Calculations on rhodium iridium oxide (RhIrO₄) in Cmmm with r2SCAN yield a field gradient's asymmetry (Rh) of 0.24, a field gradient Vzz (Ir) of -20.4 ×10²¹ V/m², a field gradient's asymmetry (Ir) of 0.79, a quadrupole coupling size (Ir) of 403 MHz and a highest NQR line (Ir) of 221 MHz.

With r2SCAN, we obtain for TlHgAlF6 in Imma a field gradient's asymmetry (Tl) of 0.26, a field gradient Vzz (Hg) of 20.9 ×10²¹ V/m², a field gradient's asymmetry (Hg) of 0.78, a quadrupole coupling size (Hg) of 196 MHz and a highest NQR line (Hg) of 108 MHz.

With r2SCAN, we obtain for yttrium iridium tin silicide (Y₃Ir₉Sn₃Si₂) in P6̄2m a field gradient's asymmetry (Y) of 0.05.

With r2SCAN, we obtain for lithium magnesium platinum silicide (Li₂MgPt₂Si₂) in R3̄m a field gradient's asymmetry (Pt) of 0.00.

Calculations on silver mercury fluoride (AgHgF₄) in I4/mcm with r2SCAN yield a field gradient's asymmetry (Ag) of 0.15, a field gradient Vzz (Hg) of 3.76 ×10²¹ V/m², a field gradient's asymmetry (Hg) of 0.00, a quadrupole coupling size (Hg) of 35.2 MHz and a highest NQR line (Hg) of 17.6 MHz.

Calculations on intermetallic FeIr₃ in Imm2 with r2SCAN yield a field gradient's asymmetry (Fe) of 0.32.

Calculations on hafnium iridium germanide (HfIrGe) in P6̄2m with r2SCAN yield a field gradient's asymmetry (Hf) of 0.62 and a field gradient's asymmetry (Ge) of 0.12.

With r2SCAN, we obtain for intermetallic CrPt₁₂In₃ in P4/mmm a field gradient's asymmetry (Cr) of 0.02.

Calculations on intermetallic W₂RhPt₂ in C2/m with r2SCAN yield a field gradient's asymmetry (W) of 0.32, a field gradient Vzz (Pt) of 4.96 ×10²¹ V/m² and a field gradient's asymmetry (Pt) of 0.40.

With r2SCAN, we obtain for intermetallic ZrNi₂Ir in P4/mmm a field gradient's asymmetry (Ni) of 0.08.

With r2SCAN, we obtain for intermetallic Ni₂Rh₆Pt in C2/m a field gradient's asymmetry (Ni) of 0.20, a field gradient Vzz (Pt) of -3.95 ×10²¹ V/m² and a field gradient's asymmetry (Pt) of 0.74.

With r2SCAN, we obtain for intermetallic LaPtCuAl₅ in Imm2 a field gradient's asymmetry (Cu) of 0.09.

With r2SCAN, we obtain for YZr₂RhPt₂Zn₃ in Amm2 a field gradient's asymmetry (Rh) of 0.44, a field gradient Vzz (Pt) of 28.1 ×10²¹ V/m² and a field gradient's asymmetry (Pt) of 0.36.

Calculations on BaMgAs2 in Fmm2 with r2SCAN+rVV10 yield a field gradient's asymmetry (Mg) of 0.05.

With r2SCAN, we obtain for intermetallic FePt₂ in Immm a field gradient's asymmetry (Fe) of 0.17, a field gradient Vzz (Pt) of 6.13 ×10²¹ V/m² and a field gradient's asymmetry (Pt) of 0.46.

With r2SCAN+rVV10, we obtain for the 121Sb Mössbauer parameters of calcium gallium bismuth antimonide (Ca₂GaBiSb) in Pmmn a field gradient's asymmetry (Sb) of 0.18.